Calculated properties

## gas-phase reaction of PtCl2(CO)2 with PH3 giving the oxidative-addition product PtH(PH2)Cl2(CO)2
ωB97X-D3(BJ) results
Hirshfeld charge on Pt in the product: 0.36 e